First-principles data

Pd3CuSn2 (Immm, orthorhombic) was studied in DFT-PBE, where its Debye temperature derived from elastic moduli equals 209.9 K.

Al3As2Sb (P3m1) was studied in PBE0, where its computed Eg equals 1.99 eV.